First-principles data

According to hybrid DFT (HSE06), a neutral Ca interstitial in CaLa4Se5 (I4/m) (30-atom cell) has a DOS within ~0.4 eV of E<sub>F</sub> of 0.420 states/eV per atom.